{"compound": "P", "space_group": "P-3m1", "system": "at 600 K", "method": "r²SCAN+rVV10", "median group velocity vg of the heat carriers in the direction of maximum thermal conductivity [km s⁻¹]": 3.6, "median lifetime of the phonons responsible for heat conduction along the easiest heat-flow direction [ps]": 9.4}
{"compound": "LuRh₃C", "space_group": "Pm-3m", "method": "HSE06+SOC", "intrinsic conductivity normalised by the relaxation time τ at 300 K [×10¹⁸ per Ω m s]": 42, "intrinsic conductivity normalised by the relaxation time τ at 600 K [×10¹⁸ per Ω m s]": 45, "intrinsic conductivity normalised by the relaxation time τ at 900 K [×10¹⁸ per Ω m s]": 51}